DFT results

HSE06 run on monoclinic zirconium oxide, Fe_Zr defect, charge -1, spin 5/2, about C1 symmetry, nucleus: Zr with 7 O at 2.03 to 2.31 Å, 3.83 Å from the atom with the most spin (remark: hardly checked against measurements for such a metal; the isotropic part is numerically unsure by about 3 MHz; the isotropic part lacks core polarization) finished: ⁹¹Zr principal hyperfine coupling constant of smallest magnitude = -3.04 MHz, ⁹¹Zr principal hyperfine coupling constant of intermediate magnitude = -3.06 MHz, ⁹¹Zr principal hyperfine coupling constant of largest magnitude = -4.33 MHz